{"formula": "Cu6ZnIn", "sg": "Pmm2, No. 25", "xc": "r²SCAN", "mean Bader charge (Cu) [e]": -0.10, "mean Bader charge (Zn) [e]": 0.23, "mean Bader charge (In) [e]": 0.37}